| crystal | system | functional | remark | net number of Co atoms deposited per unit area per cycle at 300 °C [atoms/nm²] | net number of Si atoms deposited per unit area per cycle at 300 °C [atoms/nm²] | net number of Co atoms deposited per unit area per cycle at 400 °C [atoms/nm²] | net number of Si atoms deposited per unit area per cycle at 400 °C [atoms/nm²] |
|---|---|---|---|---|---|---|---|
| thermal Co(Me-amd)2–Si2Cl6–H2 ALD of CoSi2 onto a CoSi2(110) slab terminated by both Co and Si | doses: 10 Pa for 2 s then 100 Pa for 10 s then 100 Pa for 10 s, with 5 s purges, Me-amd: N,N'-dimethylacetamidinate | a mean-field microkinetic model on optB88-vdW//rev-vdW-DF2 (worse than guessing on published processes) | this model missed its lab check; the model has no sink for the precursor's carbon, so any that stays limits growth; self-limited growth, off the film's composition | 2.7 | 0.00 | 4.9 | 0.18 |